| crystal | space group | system | theory | result |
|---|---|---|---|---|
| hexagonal AgHgAl2O4 | P-6m2 | - | r2SCAN | density of states within about 0.2 eV of the Fermi energy 0.381 states/eV per atom |
| Ti2Se3 | R-3m | +1% uniaxial strain along [11-20] | GFN1-xTB (tight binding) | density of states within about 0.2 eV of the Fermi energy 4.723 states/eV per atom; E_strained − E_unstrained 0.589 meV per atom; axial stress under uniaxial loading (tensile positive) 0.847 GPa |